formula; space group; case; functional; remark; result
IrNiGe2Si2; R-3m; neutral Ni vacancy defect, 24-atom host supercell; HSE; -; density of states within about 0.4 eV of the Fermi energy 0.225 states/eV per atom
La2Rh4Ge3Si; P-4m2; -; r2SCAN+D3(BJ)-ATM; -; density of states within about 0.4 eV of the Fermi energy 0.567 states/eV per atom
Cu2GeS2Se; Imm2; Sb substituting for Ge, 1 in 5; r2SCAN+D3(BJ)-ATM; -; density of states within about 0.4 eV of the Fermi energy 0.231 states/eV per atom
AuCuAl; Ama2; Pd at the Au position, substitution level 1/12; LDA; -; density of states within about 0.4 eV of the Fermi energy 0.258 states/eV per atom
HfTa5C6; P4/mmm; neutral C vacancy defect (site 2 of 4), 48-atom host supercell; HSE; -; density of states within about 0.4 eV of the Fermi energy 0.249 states/eV per atom
TiVPt6; P4/mmm; Ta at the vanadium position, substitution level 1/4; mBEEF; -; "density of states within about 0.4 eV of the Fermi energy 0.542 states/eV per atom; spin polarisation near the Fermi level 39.61 %; total magnetization of the cell 5.82 Bohr magnetons; largest local spin magnetic moment μ_spin 1.957 Bohr magnetons"
TaVSi; P-62m; -; optB88-vdW; -; "density of states within about 0.4 eV of the Fermi energy 0.845 states/eV per atom; spin polarisation near the Fermi level -10.48 %; largest local spin magnetic moment μ_spin 0.697 Bohr magnetons"
ZrVN2; I41/amd; Fe at the vanadium position, substitution level 1/8; HSE; not the ground state; "density of states within about 0.4 eV of the Fermi energy 0.215 states/eV per atom; spin polarisation near the Fermi level 26.17 %; total magnetization of the cell 19.76 Bohr magnetons; largest local spin magnetic moment μ_spin 3.509 Bohr magnetons"
Pt4Cu3; I4/mmm; Ir at the Pt position (site 1 of 2), substitution level 1/20; r2SCAN+SOC; -; density of states within about 0.4 eV of the Fermi energy 0.812 states/eV per atom
SrCaPd2Ag2; Imm2; -; HSE12; -; "density of states within about 0.4 eV of the Fermi energy 0.252 states/eV per atom; mixing enthalpy with respect to Imma CaPdAg and Imma SrPdAg 1.794 meV per atom"
Ba2InGa7; P-4m2; -; r²SCAN; -; density of states within about 0.4 eV of the Fermi energy 0.263 states/eV per atom
Ca2AuCu; P4/mmm; Ag at the Cu position, substitution level 1/8; HSE; -; density of states within about 0.4 eV of the Fermi energy 0.571 states/eV per atom